bare (111)-oriented aluminum surface, ordered monolayer of the alkyne C8H6 (R-C≡CH → RCC* + ½ H2, R = phenyl), 4.84 molecules per nm², 2 per cell by BEEF-vdW on rev-vdW-DF2 geometries (remark: this kind of calculation missed its lab check; such changes were mostly too negative; a thicker slab binds a little more weakly) => work function shift ΔΦ on coating -0.99 eV
β-silicon nitride, P(Si)-O(i) pair, charge 0, Cs symmetry, local vibrational mode: the 3rd highest of 3, mostly of atoms other than the defect's P and O, in a phonon gap by RPBE at r2SCAN's lattice (remark: its lab check passed, but had no case like this) => harmonic vibrational frequency 793 cm⁻¹
m-hafnium oxide, Sc(Hf)-Cu(i) pair, charge +1, spin 1/2, about C1 symmetry, nucleus: Hf with 7 O at 2.04 to 2.27 Å, 3.76 Å from the atom with the most spin by PBEsol on HSE06 geometries (remark: hardly checked against measurements for such a metal; the isotropic part lacks core polarization) => isotropic component of the ¹⁷⁷Hf hyperfine tensor 2.91 MHz, ¹⁷⁷Hf dipolar HFC A_dip (A∥ = A_iso + 2A_dip) 0.94 MHz
inward migration of S at the N-terminated (10-11) surface of ε-TaN, 1.2 S atoms/nm², from its most stable site on the surface to that 2.15 to 4.3 Å deep by rev-vdW-DF2 + harmonic transition-state theory (remark: not checked against measurements; rough, as the saddle is mainly a motion of other atoms; the saddle leads to a state with a displaced host atom) => decadic logarithm of the 200 °C rate coefficient in s⁻¹ -94.0, decadic logarithm of the 300 °C rate coefficient in s⁻¹ -75.5, decadic logarithm of the 400 °C rate coefficient in s⁻¹ -62.5
clean C54 TiSi2(001) surface, N atom (bonded to 2 C and Hf, and to Ti of the surface; one of 2 alike) of intact adsorbed Hf(NEtMe)4, coverage 0.64 per nm² by r2SCAN on r2SCAN+rVV10 geometries (remark: the thin slab distorts; the surface is metastable, as it has a lower form) => net Bader charge of the nitrogen atom in the ground state -1.30 e, q_Bader(N) with the core hole (hole charge included) -1.21 e, adsorbate's uptake of Bader electrons in response to core ionisation (overstates the charge transfer) 0.53, highest minus lowest initial-state N 1s core-level shift (CLS) among like atoms 0.10 eV
reaction Ir(cod)(Cp)* → Ir(cyclo[CCH2CH2CHCHCH2CH2CH])(Cp)* + H* on Ir(111) precovered with 1.2 (Cp) per nm², 1.61 nm² cell, cod: 1,5-cyclooctadiene by harmonic transition-state theory on optB88-vdW//rev-vdW-DF2 (remark: the same calculation in rev-vdW-DF2 missed its lab check on clean surfaces' barriers; may be too fast, as any rise to the separated fragments isn't counted) => 200 °C forward rate constant, log10(k/s⁻¹) 5.8, 300 °C forward rate constant, log10(k/s⁻¹) 7.0, 400 °C forward rate constant, log10(k/s⁻¹) 7.9
F_O in a-InGaZnO4 (cooling rate 270 K/ps), at an O site originally bonded to Ga at 1.83 Å, Zn at 2.02 Å, In at 2.14 Å, In at 2.21 Å by HSE (remark: a learned potential made the glass; not checked against measurements; one site in one model) => Fermi level, counted upwards from the conduction band minimum, at which the ion takes two electrons and parts into a neutral O vacancy and a distant ion (charge +1) 0.20 eV
H2O2-induced oxidation in water of the Ge–Si linkage in a GeH2(SiH3)–SiH3 cluster representing SiGe, 4 further explicit waters, etchant at 1 mol/L, multistep oxidation by ωB97M-V/SMD//B3LYP-D4 (remark: this method missed its lab check) => electronic energy of the entrance-channel complex relative to the separated-reactant asymptote -21.4 kJ/mol, bond-intact intermediate electronic energy relative to separated reactants 48.5 kJ/mol, electronic energy of the second transition state relative to the separated reactants (Ge-O forms, Ge-Si breaks, O-O breaks and H transfer) 68.5 kJ/mol, Eel(product complex) − Eel(separated reactants) -451.0 kJ/mol
Σ3 (111) symmetric tilt grain boundary about the [1-10] axis in CsCl-type NiAl, with Mg substituting for Al, 3.52 solute atoms per nm² by r2SCAN + Landauer transport (remark: this method missed its lab check on pure metals' clean boundaries; may not be converged) => increase in resistance-area product over the clean boundary 0.267 fΩ m², specific resistance 0.967 fΩ m², average electron reflection coefficient 51.1 %, Landauer conductance per unit area 0.5283 ×10¹⁵ S/m²
zinc-blende SiGe (F-43m), P on Ge's site next to a vacancy of Si, an ordered alloy, net spin 0 μB at charge +1 and 1 μB at charge 0 by HSE (remark: such values missed their lab check) => photoluminescence linewidth at 0 K for recombination of a conduction-band electron with the defect in charge state +1 0.11 eV
oxygen-vacancy–fluorine complex near the interface of Al2O3-capped cation-terminated In0.5Ga0.5As(001), 0.1 Å into the In0.5Ga0.5As from interface 1, the upper cation-terminated (001) face of In0.5Ga0.5As against Al2O3 by TASK (remark: one site in one model; a metastable level in HSE06; includes a wider rearrangement of the stack; the same calculation in HSE06 missed its lab check) => ε(0/-1) − E_VBM, In0.5Ga0.5As 0.60 eV
Ge(100)-p(2×2) (clean, buckled dimers), surface Ge atom (bonded to 3 Ge, and to Ga of the adsorbate; 0.2 Å below the adsorbate-free surface's top heavy atom) beside intact adsorbed GaEt3, coverage 0.78 per nm² by HSE06 ΔSCF on r2SCAN+rVV10 geometries (remark: its lab check passed, but had no case like this; a 3p hole stands in for the 3d one; at best metastable, as a reacted form is lower) => EB(Ge 3d5/2) (adsorbate-free surface E_vac = 0, calibrated to one experimental line) 33.49 eV, Ge 3d5/2 core-level shift with respect to the substrate line -0.33 eV